LiMgN(001) surface (space group Pnma, orthorhombic), d<sub>slab</sub> = 7.5 Å
functional: DFT-PBEsol
ionization energy: 2.82 eV

Sb<sub>4</sub>SeTe<sub>5</sub> (space group C2/m, monoclinic), sheet, 2-layer
functional: r2SCAN+D3(BJ)
ionization energy: 4.86 eV

wurtzite MgO(11-20) surface (space group P6<sub>3</sub>mc, hexagonal), d<sub>slab</sub> = 5.0 Å
functional: DFT-HSE06
ionization energy: 6.39 eV
measured: MgO (Fm-3m): ionisation energy 6.7 eV (MIES)

InAl<sub>2</sub>Sb<sub>3</sub>(010) surface (space group Imm2, orthorhombic), d<sub>slab</sub> = 20.2 Å
functional: DFT-r2SCAN
ionization energy: 4.93 eV